Simulation summary

C12H8F2N2 (space group P21/c) was studied in r2SCAN+rVV10, where its 2p orbital population per F atom (occupied states) equals 5.2 and its occupied F 2p band centre relative to the VBM equals -6.23 eV.